Calculated properties

At the Boltzmann equation in r2SCAN level, NaCuO2 [Pnma] (temperature: 300) shows an average κL at room temperature (BTE, r2SCAN) of 13.22 W/mK. At the Boltzmann equation in r2SCAN+rVV10 level, TaOBr2 [C2/m, no. 12] (temperature: 300) shows an average κL at room temperature (BTE, r2SCAN) of 9.31 W/mK, a minimum principal component of κph(300 K) from the BTE at the r²SCAN level of 0.87 W/mK, a κL,max/κL,min (r2SCAN+vdW, 300 K) of 16.4, an average frequency-normalised phonon broadening at room temperature from r2SCAN including dispersion interactions of 1.5 % and a wave-like tunneling fraction of the lattice thermal conductivity at room temperature from the Boltzmann transport equation with r2SCAN of 2 %. Experimentally, AlF3 (phase not stated) has a thermal conductivity of 0.31 W/(m K) (cross-plane, 0.194-0.544 um film on sapphire). At the Boltzmann equation in r2SCAN level, rhombohedral aluminum fluoride shows an average κL at room temperature (BTE, r2SCAN) of 20.63 W/mK. According to Boltzmann equation in r2SCAN+rVV10, LaThN2I [I4mm, no. 107] (temperature: 300) has an average κL at room temperature (BTE, r2SCAN) of 6.55 W/mK. According to Boltzmann equation in r2SCAN, Nb3VB4O16 [P-4m2, no. 115] (temperature: 300, grain: 20) has an average κL at room temperature (BTE, r2SCAN) of 24.94 W/mK, a minimum principal component of κph(300 K) from the BTE at the r²SCAN level of 22.90 W/mK, a ratio of κL in the most conductive direction to that in the least conductive at room temperature (Boltzmann transport, r²SCAN) of 1.27, a mean relative phonon linewidth at room temperature (BTE, r2SCAN) of 0.8 %, a wave-like tunneling fraction of the lattice thermal conductivity at room temperature from the Boltzmann transport equation with r2SCAN of 2 % and a lattice contribution to the thermal conductivity κ_lat (300 K, 20 nm grains, r2SCAN) of 7.4 W/mK. At the Boltzmann equation in r2SCAN level, BaPt2O4 [Pnma, no. 62] (temperature: 300) shows an average κL at room temperature (BTE, r2SCAN) of 10.65 W/mK, a r2SCAN phonon thermal conductivity κph in the direction of poorest heat conduction at room temperature of 3.69 W/mK, a lattice thermal conductivity anisotropy κ_max/κ_min at room temperature (r2SCAN) of 5.6, a mean fractional phonon linewidth ⟨Γ/ω⟩ at room temperature from r²SCAN of 0.7 % and a wave-like tunneling fraction of the lattice thermal conductivity at room temperature from the Boltzmann transport equation with r2SCAN of 2 %. According to Boltzmann equation in r2SCAN+D4, HfS2 [R-3m] (temperature: 300) has an average κL at room temperature (BTE, r2SCAN) of 12.43 W/mK. According to Boltzmann equation in r2SCAN+rVV10, β-zirconium diiodide has an average κL at room temperature (BTE, r2SCAN) of 4.55 W/mK.